[DFT (LDA)] Ba3Se2Te (space group P-3m1, #164) (remark: without LO-TO splitting): highest zone-center phonon = 151 cm-1
[hybrid DFT (HSE06)] Cd2Zn2STe2Se (space group Pm, #6): formation energy = -0.67 eV/atom
[hybrid DFT (HSE06)] LiVOsPb (space group F-43m, #216): theoretical band gap = 0.74 eV
[DFT (r2SCAN)] zinc-blende beryllium sulfide (space group F-43m, #216), +2% strain along the [110] axis, no transverse cell relaxation: energy relative to the unstrained cell = 3.353 meV/atom, uniaxial stress, positive in tension = 3.778 GPa
[mBEEF] ZrWCoSi2 (space group F222, #22): magnetic moment = 0.42 μB/atom
[MS-PBEl] Ag2Cu2TiSe4 (space group I-42m, #121), at the lattice parameters of Ag2Cu2TiS4: theoretical smallest direct gap = 1.722 eV
[DFT (PBEsol)] MgIn2SiN4 (space group I-42m, #121): lowest optical phonon at the zone centre (negative if imaginary) = 142.7 cm⁻¹, mean electronic relative permittivity = 6.070, long-wavelength refractive index (mean over directions) = 2.464
[r2SCAN+rVV10+SOC] CsCdP (space group P63/mmc): volume = 32.0 Å³/atom
[DFT (r2SCAN)] K3HCl2 (space group P-3m1, #164), under uniaxial strain of +0.75% in the [11-20] direction (remark: without LO-TO splitting): highest zone-center phonon = 628 cm-1
[PBE0] BeNa2I3Br (space group Cm), on the lattice of BeAg2I3Br: theoretical band gap = 5.53 eV
[hybrid DFT (HSE06)] CdAl4As4S (space group R3m, #160), biaxially strained by +1% in the (10-10) plane, cell otherwise fixed: theoretical band gap = 2.24 eV
[hybrid DFT (HSE06)] HfCu (space group P4/nmm, #129) (remark: without LO-TO splitting): highest zone-center phonon = 174 cm-1
[DFT (r2SCAN)] Ag3C3N3Te2S (space group Cm, #8): hole mass (harmonic mean over directions) = 0.527 m_e, highest zone-centre vibration of the computed cell = 2203 cm⁻¹, energy of mixing from AgCNS and AgCNTe in the R3m structure = 2.911 meV/atom
[v2-sregTM] Rh2PdAuNi4Ge4 (space group I4mm), -0.8% biaxial strain in the (001) plane: theoretical band gap = 0.00 eV
[HISS] IrN2 (space group P21/c), -2.4% biaxial strain in the (010) plane: volume = 8.5 Å³/atom
[DFT (r2SCAN)] BaSrHf3S8 (space group Cm): formation energy = -2.04 eV/atom
[TPSS] MnWV4 (space group F-43m, #216): magnetic moment = 0.30 μB/atom
[DD-RSH-CAM] AlB3N4 (space group P-43m, #215), under uniaxial strain of -1% in the [110] direction: theoretical band gap = 5.73 eV
[DFT (PBEsol)] PbSiCSn (space group R3m): density of states within about 0.2 eV of the Fermi level = 0.293 states/eV per atom, mean Fermi velocity = 8.705 10⁵ m/s, shear modulus (Hill average) = 16.22 GPa, Young's modulus (Hill average) = 44.43 GPa, elastic constant C11 = 110.7 GPa, elastic constant C12 = 48.37 GPa
[hybrid DFT (HSE06)] YNi3Mn2 (space group P6/mmm, #191): density of states within about 0.2 eV of the Fermi level = 0.281 states/eV per atom, spin polarisation near the Fermi level = 15.65 %, largest spin moment on one atom = 4.013 μB
[hybrid DFT (HSE06)] Ca2RhPt3 (space group R-3m, #166): elastic constant C33 = 253.3 GPa, elastic constant C44 = 64.73 GPa, Poisson's ratio (Hill average) = 0.287, longitudinal speed of sound in a polycrystal = 4.538 km/s, transverse speed of sound in a polycrystal = 2.481 km/s, elastic Debye temperature = 312.4 K
[hybrid DFT (HSE06)] Ga3AlP2Sb2 (space group Pmm2): formation energy = -0.34 eV/atom
[PET-OMAD-S (machine-learned potential)] W2GaC (space group R3m, #160), +2.4% equibiaxial strain in (0001): volume = 13.2 Å³/atom
[DFT (PBEsol)] Zn3InAlS6 (space group R3, #146): mean electronic relative permittivity = 5.930, long-wavelength refractive index (mean over directions) = 2.435, birefringence (extraordinary less ordinary index) = 0.029
[optB88-vdW] GaInNAs (space group Pmn2_1, #31), -3% equibiaxial strain in (001): density of states within about 0.2 eV of the Fermi level = 0.039 states/eV per atom, energy relative to the unstrained cell = 13.30 meV/atom, mean in-plane stress, positive in tension = -3.726 GPa
[DFT (PBEsol)] Dy2AsO2 (space group I4/mmm, #139): density = 8.364 g/cm³, mean distance to the nearest neighbour = 2.408 Å, lattice constant a = 3.736 Å, lattice constant c = 12.29 Å, mean distance from the Dy site to its 4 nearest neighbours = 2.193 Å
[DFT (LDA)] δ′-NbN (space group P63/mmc): density of states within about 0.2 eV of the Fermi level = 0.212 states/eV per atom, mean Fermi velocity = 4.629 10⁵ m/s
[hybrid DFT (HSE06)] SrCd3In6O12Te (space group R3m, #160) (remark: doubtful: it includes the strain energy of another functional's geometry): energy of mixing from Sr4In6O12Te and Cd4In6O12Te in the I-43m structure = 2.071 meV/atom
[hybrid DFT (HSE06)] CaCdO2 (space group P4/mmm): lowest optical phonon at the zone centre (negative if imaginary) = 137.2 cm⁻¹
[DFT (LDA)] ordered Al0.8Ga0.2N (space group Immm, #71): electron effective mass = 0.52 m_e
[AM05] Ag3In2GaTe6 (space group C2, #5) (remark: doubtful: it includes the strain energy of another functional's geometry): energy of mixing from AgGaTe2 and AgInTe2 in the P-4m2 structure = -0.519 meV/atom
[PET-MAD-S 1.6 (machine-learned potential)] ordered Ba0.25Ca0.75Ge2 (space group R32, #155), under uniaxial strain of -1.5% in the [0001] direction (remark: without LO-TO splitting): highest zone-center phonon = 241 cm-1